DFT results

LuCo2Zn4 in #139 was studied in DFT (r2SCAN), where its frequency of the lowest-lying optic mode at the zone centre equals 84 cm^-1 and its maximum zone-center phonon frequency without the nonanalytic correction equals 265 cm^-1.

NbFe6Al5 in #10 was studied in DFT (r2SCAN), where its frequency of the lowest-lying optic mode at the zone centre equals 133 cm^-1 and its maximum zone-center phonon frequency without the nonanalytic correction equals 382 cm^-1.